First-principles data

baddeleyite-type hafnium dioxide, Ti–vacancy complex (Ti_Hf–Va_Hf) | HSE (remark: the host may rearrange around Ti_Hf–v_Hf(-2); Ti_Hf–v_Hf(-4) may not be converged; Ti_Hf–v_Hf can rearrange into a lower defect) | ε(−2/−4) − Ev: 2.05 eV | Ec − ε(−2/−4): 3.64 eV
AgZnAsO4 in #82, substitutional Si on the As site | r²SCAN with HSE06 band edges (remark: further charges may be stable) | acceptor ionization energy (0/−1): 1.43 eV | Ec − ε(0/−1): 1.37 eV
alpha-aluminium oxide in #167, Mg–Cu complex (Mg_Al–Cu_i) | r²SCAN (remark: Mg_Al–Cu_i can rearrange into a lower defect) | ε(+1/0) − Ev: 2.55 eV
strontium gallate in #14, interstitial H | r²SCAN with HSE06 band edges | ε(+1/−1) − Ev: 3.83 eV | Ec − ε(+1/−1): 0.70 eV
M-yttrium orthotantalate, vacant O site, frac. coords [0.24, 0.47, 0.21], Wyckoff symbol 8f | r²SCAN with HSE06 band edges | ε(+2/+1) − Ev: 3.44 eV | Ec − ε(+2/+1): 2.27 eV | ε(+1/0) − Ev: 3.85 eV | donor ionization energy (+1/0): 1.87 eV | acceptor ionization energy (0/−1): 5.12 eV | Ec − ε(0/−1): 0.59 eV
ordered BaSe0.25S0.75 in #65, interstitial H | r²SCAN+rVV10 with HSE06 band edges | ε(+1/−1) − Ev: 1.93 eV | Ec − ε(+1/−1): 1.06 eV
beta-trisilicon tetranitride, Ge–Mg complex (Ge_Si–Mg_Si) | HSE (remark: Ge_Si–Mg_Si(-2) is lower with its parts further apart) | ε(−1/−2) − Ev: 1.51 eV | Ec − ε(−1/−2): 4.26 eV
low-pressure magnesium boronitride, interstitial H | HSE | ε(+1/−1) − Ev: 2.18 eV | Ec − ε(+1/−1): 0.36 eV
CsAs2Se3 in Pnma, Se vacancy, site 8d at 0.12 0.51 0.34 | r²SCAN+rVV10 with HSE06 band edges (remark: further charges may be stable) | ε(+2/+1) − Ev: 0.62 eV | Ec − ε(+2/+1): 1.45 eV | ε(+1/0) − Ev: 0.80 eV | donor ionization energy (+1/0): 1.28 eV | ε(0/−2) − Ev: 1.59 eV | Ec − ε(0/−2): 0.49 eV
Mg6SeS5 in #12, substitutional Cr on the Mg site, crystallographic site 4i, (x, y, z) = (0.26, 0, 0.75) | HSE | ε(+1/0) − Ev: 1.55 eV | donor ionization energy (+1/0): 1.98 eV | acceptor ionization energy (0/−1): 3.01 eV | Ec − ε(0/−1): 0.53 eV
ZrSiO4 in I41/amd, N on O's site next to N on O's site | PBE0 (remark: the host may rearrange around N_O–N_O(+3)) | ε(+3/+1) − Ev: 2.27 eV
Y4Al4O11 in #1, vacant O site, on the 1a site, fractional coordinates 0.22, 0.84, 0.71 | DD-RSH-CAM (remark: The perfect crystal gains by a distortion that a defect or a carrier set off in another calculation, so it is probably unstable at 0 K, and these numbers are for the undistorted form) | ε(+2/+1) − Ev: 0.45 eV | Ec − ε(+2/+1): 2.98 eV | ε(+1/0) − Ev: 0.80 eV | donor ionization energy (+1/0): 2.63 eV | acceptor ionization energy (0/−1): 2.55 eV | Ec − ε(0/−1): 0.89 eV
elemental silicon, As–Si complex (As_Si–Si_i) | r²SCAN (remark: As_Si–Si_i(0) has rearranged away from the named sites) | ε(+1/0) − Ev: 0.15 eV
wurtzite ZnO in P63mc, Cu on Zn's site next to a vacancy of O | r²SCAN | ε(+2/+1) − Ev: 0.61 eV | ε(+1/−1) − Ev: 0.91 eV
Ag2InAlSe4 in #82, interstitial H | r²SCAN+rVV10 with HSE06 band edges | ε(+1/−1) − Ev: 1.26 eV | Ec − ε(+1/−1): 0.34 eV
Ag2CdO4 in I41/a, O vacancy | HSE | ε(+2/+1) − Ev: 0.30 eV | Ec − ε(+2/+1): 1.85 eV | ε(+1/0) − Ev: 0.99 eV | donor ionization energy (+1/0): 1.16 eV | acceptor ionization energy (0/−1): 1.75 eV | Ec − ε(0/−1): 0.40 eV